Computed values

optB88-vdW//rev-vdW-DF2 run on surface reaction cyclo[CH₂CH₂CH₂CHCH](ads) → cyclo[CH₂CH₂CHCHCH](ads) + H(ads) on Mo(321) (remark: the same calculation in rev-vdW-DF2 missed its lab check) finished: reaction barrier measured from the adsorbed reactant = 0.45 eV, transition-state level on the energy profile, with the gas-phase reactant as zero = -1.41 eV
RPBE//rev-vdW-DF2 run on reaction Ru(dmpd)* → Ru(CH3C(CH2)CC(CH2)CH3)* + H* on Ru(10-11), dmpd: 2,4-dimethylpentadienyl finished: reaction barrier measured from the adsorbed reactant = 0.90 eV
rev-vdW-DF2 run on loss of one I atom from adsorbed SiBr₃I to the surface, forming SiBr₃* and I*, on Si-terminated MoSi₂(112) in the tetragonal phase (remark: this method missed its lab check; an adsorbate has partly split) finished: reaction barrier measured from the adsorbed reactant = 0.47 eV
rev-vdW-DF2 run on surface step HF(ads) → F(ads) + H(ads) on C54-phase TiSi₂(111) with Si termination (remark: this method missed its lab check) finished: reaction barrier measured from the adsorbed reactant = 0.28 eV, transition-state level on the energy profile, with the gas-phase reactant as zero = 0.07 eV
RPBE//rev-vdW-DF2 run on AlHCl* dissociation to AlH* + Cl* at the (111) surface of iridium (remark: a bond is so stretched that an adsorbate may be little more than its pieces; the barrier may be far too high, as the path may not begin at the reactant's lowest pose) finished: reaction barrier measured from the adsorbed reactant = 1.65 eV
RPBE//rev-vdW-DF2 run on elementary step cyclo[CH₂CH₂CHCHCH]* → CpH* + H* over Rh(211) finished: reaction barrier measured from the adsorbed reactant = 0.36 eV
r2SCAN+rVV10//rev-vdW-DF2 run on reaction Al(acac)* → Al* + acac* on Al/Ni-terminated NiAl(110), acac: acetylacetonate (remark: the same calculation in rev-vdW-DF2 missed its lab check) finished: reaction barrier measured from the adsorbed reactant = 2.07 eV